Simulation summary

## clean Ru(0001) vs. a-Si3N4 bearing 4.3 NH2/nm² and 4.3 NH/nm², initial uptake of bis(ethylcyclopentadienyl)ruthenium after the inhibitor diethyl sulfide (100 Pa; a layer with a one-molecule gap in each cell wherever it stays), p_precursor = 10 Pa
transition-state theory on r2SCAN+rVV10 (no better than guessing on published processes) results
remark: this method missed its lab check on sticking probabilities; first steps on ideal surfaces, not a film's selectivity; one patch of a glass that a learned potential made; the slab has a lower form; this approach missed its lab check on selectivity; uptake on Ru(0001) is rough; uptake on Si3N4 is rough
log10 of the uptake rate on Ru(0001) over that on Si3N4 (150 °C): 24.2
log10 of the uptake rate on Ru(0001) over that on Si3N4 (250 °C): 20.5
log10 of the uptake rate on Ru(0001) over that on Si3N4 (350 °C): 17.6